First-principles data

hydrogenated amorphous silicon carbide (a-SiC:H, 42 at.% H, Si40C44H60 cell), reaction Si-CH3 + HF → Si-F + CH4 of one molecule with one Si-CH3 bond, at one 1.89 Å bond picked for a low product, with the attacked Si bonded to 4 C, and the leaving C to 3 H and 1 Si at angles of 104°, 109° and 122° to the bond / rev-vdW-DF2 on r2SCAN+rVV10 geometries (remark: the same calculation in r2SCAN+rVV10 missed its lab check on reaction energies; the glass is a bond-switching model) / reaction energy ΔE (from the isolated molecule and bare glass, byproduct released as gas, negative if favorable): -1.72 eV
OH-terminated α-cristobalite SiO2(101), 4.9 single SiOH/nm², reaction O-Mo(NtBu)2(NMe2)* → O-MoH(NtBu)2* + MeN=CH2 (β-hydride elimination; following O-H* + Mo(NtBu)2(NMe2)2 → O-Mo(NtBu)2(NMe2)* + HNMe2; the grafted Mo is bonded to one O of the surface), surface supercell of 1.63 nm² / RPBE//r2SCAN+rVV10 (remark: not checked against measurements) / ΔE_rxn (separated products): 1.55 eV / reaction energy to infinitely separated products (best site among those sampled): 1.52 eV / energy of reaction to the adsorbed products (desorption not included): 1.88 eV / energy of desorption of the gaseous product: -0.34 eV
the reaction CH3O* → CH3* + O* on Si/Ti-terminated Ti5Si3(0001) / RPBE//rev-vdW-DF2 (remark: not checked against measurements; its magnetic state may differ from rev-vdW-DF2's; the program warned about an electronic state; an adsorbed atom has sunk below the surface) / reaction energy with each species adsorbed separately: -2.19 eV
surface reaction MoF5* + Si* → MoF4* + SiF* on the Si-terminated (112) surface of tetragonal MoSi2 / RPBE//rev-vdW-DF2 (remark: this method puts whole depositions too far uphill; the surface itself rearranges) / reaction energy with each species adsorbed separately: -0.42 eV
H/Ge(110), reaction SnH4(g) + H* → SnH3* + H2(g) (exchange with a surface group; the two bonds swap partners) at a surface Ge atom, surface supercell of 1.36 nm² / RPBE//r2SCAN+rVV10 (remark: not checked against measurements; other bonds change too; the product isn't quite the equation's) / ΔE_rxn from the separated reactants to the separated products: 0.48 eV / ΔE_rxn from the separated reactants to the adsorbed products, prior to desorption: 0.51 eV / energy of desorption of the gaseous product: -0.03 eV
the reaction Ti(CH3)(Cp)* → Ti(CH3)* + (Cp)* on Si-terminated C54-TiSi2(111) / RPBE//rev-vdW-DF2 (remark: this method puts whole depositions too far uphill; the surface itself rearranges) / reaction energy with each species adsorbed separately: 0.40 eV
NiAl(110) with 4.3 F per nm² on its terrace, etch step *NiF + *F → NiF2(g) (the Ni is an adatom, and takes F from the terrace), 0.92 nm² cell / RPBE//r2SCAN+rVV10 (remark: not checked against measurements) / ΔE_rxn before desorption of the products: -0.12 eV / reaction energy to the most stable adsorbed product state found: 0.01 eV
the reaction CH2C* → CHC* + H* on Mo(110) / r2SCAN+rVV10//rev-vdW-DF2 (remark: not checked against measurements) / reaction energy with each species adsorbed separately: -1.05 eV
pristine Ru(0001), reaction [C2H5O]* + HfI4 → I* + [C2H5O]HfI3 at a full inhibitor layer of ethanol (bound by EtOH → C2H5O* + ½ H2; 5.7 per nm²), less one molecule per cell,, supercell area of 1.57 nm² / optB88-vdW//r2SCAN+rVV10 (remark: not checked against measurements) / reaction energy to the adsorbed products, relative to the separated reactants: -2.50 eV
Al(C2H5)3F(a) → Al(C2H5)3(a) + F(a) on the Al-terminated (100) face of RuAl / r2SCAN+rVV10//rev-vdW-DF2 (remark: this method puts whole depositions too far uphill) / reaction energy with each species adsorbed separately: 0.05 eV
HfCl4* → HfCl3* + Cl* on Hf/N-terminated HfN(100) / r2SCAN+rVV10//rev-vdW-DF2 (remark: this method puts whole depositions too far uphill; the program warned about an electronic state) / reaction energy with each species adsorbed separately: 0.66 eV
reaction Ni(tmeda)Cl* → Ni(tmeda)* + Cl* on Ni/Si-terminated NiSi(111), tmeda: tetramethylethylenediamine / r2SCAN+rVV10//rev-vdW-DF2 (remark: this method puts whole depositions too far uphill) / reaction energy with each species adsorbed separately: -0.85 eV
amorphous HfO2 surface with an OH density of 6.7 nm⁻², reaction OH* + PhPO3H2 → C6H6O3P* + H2O (PhPO3H2 = phenylphosphonic acid), supercell area of 1.19 nm² / ωB97M-V//r2SCAN+rVV10 (remark: not checked against measurements; one patch of a glass that a learned potential made) / reaction energy to the adsorbed products, relative to the separated reactants: -2.24 eV / energy of the separated products relative to the separated reactants, with surface annealing: -1.22 eV
Al(CH3CH(CH2)CH3)Cl* decomposition to AlCl* and CH3CH(CH2)CH3* on the Al termination of Al3Ta(110) / rev-vdW-DF2 (remark: this method puts whole depositions too far uphill) / reaction energy with each species adsorbed separately: 0.67 eV
CH2NH* dissociation to CHNH* + H* on Si-terminated IrSi(011) (cell axes ordered b < a < c) / rev-vdW-DF2 (remark: not checked against measurements) / reaction energy with each species adsorbed separately: -0.22 eV
bare TiN(100), reaction [C5H7O2]* + HfCl4 → Cl* + [C5H7O2]HfCl3* at a full inhibitor layer of acetylacetone (enol) (bound by Hacac → C5H7O2* + ½ H2; 3.4 per nm²), less one molecule per cell,, 1.78 nm² cell / optB88-vdW//r2SCAN+rVV10 (remark: not checked against measurements; in the adsorbed product the ligand only bridges to the surface) / reaction energy to the adsorbed products, relative to the separated reactants: -1.38 eV
RhH(PF3)4* dissociation into RhH(PF3)3* and PF3* on P-precovered Rh(111) (5.1 P/nm²), A = 1.57 nm² / RPBE//rev-vdW-DF2 (remark: this method puts whole depositions too far uphill; the surface itself rearranges) / reaction energy with each species adsorbed separately: -0.20 eV
CH3C(CH)OH(a) → CH3C(CH)O(a) + H(a) on the Si-terminated (111) face of CoSi2 / RPBE//rev-vdW-DF2 (remark: not checked against measurements) / reaction energy with each species adsorbed separately: -0.73 eV
decomposition of adsorbed CHNH to adsorbed CH and adsorbed NH on Al/Rh-terminated RhAl(110) / optB88-vdW//rev-vdW-DF2 (remark: not checked against measurements) / reaction energy with each species adsorbed separately: 0.12 eV
otherwise H-covered Si(001)-2×1 with rebonded SB steps, reaction CH3* + H* → CH4(g) (recombinative desorption) at two neighbouring rebonded atoms at a step's foot (Si-CH3 and Si-H), 4.73 nm² cell / HSE06-D3(BJ)//r2SCAN+rVV10 (remark: not checked against measurements; a state with two lone dangling bonds may have a lower, spin-polarized form) / ΔE_rxn (separated products): 2.12 eV / energy of reaction to the adsorbed products (desorption not included): 1.95 eV / energy of desorption of the gaseous product: 0.17 eV
amorphous Ta2O5 with 4.7 OH per nm², reaction [C5H7O2]* + Ru(tmm)(CO)3 → [C5H7O2]Ru(tmm)(CO)2* + CO (Ru(tmm)(CO)3 = tricarbonyl(trimethylenemethane)ruthenium) at a full inhibitor layer of acetylacetone (enol) (bound by Hacac + OH* → C5H7O2* + H2O; 3.1 per nm²), 1.27 nm² cell / r2SCAN+rVV10 (remark: not checked against measurements; one patch of a glass that a learned potential made; the slab has a lower form) / reaction energy to the adsorbed products, relative to the separated reactants: 1.05 eV / ΔE_rxn (separated reactants → separated products): 1.06 eV
Ta(NH2)I* → Ta(HI)(NH)* on the N-terminated ε-TaN(10-11) surface / rev-vdW-DF2 (remark: this method puts whole depositions too far uphill) / reaction energy with each species adsorbed separately: 1.79 eV
formation of N* and O* from NO* on the Ru/Si-terminated (110) slab of RuSi in its CsCl-type phase / r2SCAN+rVV10//rev-vdW-DF2 (remark: not checked against measurements) / reaction energy with each species adsorbed separately: -2.02 eV
CH3N(CH)CH2CH2N(CH2)CH3* → CH3N(C)CH2CH2N(CH2)CH3* + H* on Al/Co-terminated CoAl(110) / rev-vdW-DF2 (remark: not checked against measurements) / reaction energy with each species adsorbed separately: -1.38 eV